We ran PBEsol on HSE06 geometries on a W atom occupying a Hf lattice site neighboring a Lu atom occupying a Hf lattice site in monoclinic HfO2 (P21/c, no. 14) (charge -1, spin 1, about C1 symmetry, nucleus: Hf with 7 O at 2.05 to 2.25 Å, 3.41 Å from the atom with the most spin) and found that its net unpaired spin inside the atomic Voronoi polyhedron is 0.009 electrons.
When a Re atom occupying a Si lattice site in 4H-CSi (4H polytype, charge 0, spin 1/2, on the hexagonal site of Si, about Cs symmetry, nucleus: Si with 4 C at 1.88 to 1.90 Å, 3.12 Å from the atom with the most spin, mean of 2 alike) is calculated with DD-PBE0 on HSE06 geometries (remark: a mean over unlike nuclei or directions), the net unpaired spin inside the atomic Voronoi polyhedron is 0.007 electrons.